Ag6 Au1 Cu1 In4 (space group #8) was studied in DFT (LDA), where its DOS within ~0.4 eV of EF equals 0.282 states/eV per atom. Within r²SCAN+rVV10, Re2 S1 Se1 Te2 (space group #156) is found to have a computed band gap of 0.00 eV. Within rev-vdW-DF2, Nb2 O5 (space group #63) is found to have a computed minimum direct band gap of 2.678 eV. Measurements on Nb2 O5 (orthorhombic, Pbam) find a band gap of 3.5 eV. Al1 Ga2 P3 (space group #44) (+6.75% shear strain between [001] and [100]) was studied in DFT-PBE, where its static εr equals 12.2. ordered Cs0.75Rb1.25O (space group #8) (Cm order with 42% unlike pairs) was studied in SevenNet-0 (machine-learned potential) (remark: doubtful: it relaxed to a cell whose proportions differ from the given one's by over 8%), where its average volume per atom equals 38.6 A^3/atom. cubic double perovskite Ba2YNbO6 (-1.5% uniaxial strain along [111]) was studied in DFT-PBEsol (remark: doubtful), where its reciprocal of the direction-averaged inverse hole effective mass equals 1.413 m0. Ge1 Mo1 Si7 W3 (space group #44) (+2.4% biaxial strain in the (001) plane, other dimensions held) was studied in DFT-PBEsol, where its ⟨dNN⟩ equals 2.595 Å, its minimum first-shell distance around W equals 2.623 Å and its longest center-to-vertex distance in the W coordination polyhedron equals 2.698 Å. Within DFT-PBE, NiPd3Ge4 (space group Pm) (+1.2% biaxial strain in the (001) plane) is found to have an average volume per atom of 16.3 A^3/atom.